{"compound": "T1-pentamolybdenum trisilicide", "system": "point defect Al_Si (next to 8 Mo and 2 Si), 1 of 18 replaced", "method": "r2SCAN-L", "remark": "doubtful: it includes the strain energy of another functional's geometry", "energy of substitution [eV]": 0.28}